Ir_Ru in Sc4RuZnGa2 in No. 166 (1 in 4) was studied in HSE06, where its substitution energy equals -0.72 eV.
Cd_Zn (site 2 of 3) in ordered CaZn2Ga1.5Al0.5 in No. 115 (1 in 16) was studied in PBEsol, where its substitution energy equals 0.24 eV.
Within HSE06, Nb substituting for Zr in HfZrZn2 in P4/mmm (1 in 8) (remark: doubtful: it includes the strain energy of another functional's geometry) is found to have a substitution energy of 0.90 eV.
Within r2SCAN+rVV10, Mn_Pt in A15 Cr3Pt in No. 223 (1 in 8) is found to have a substitution energy of 0.34 eV.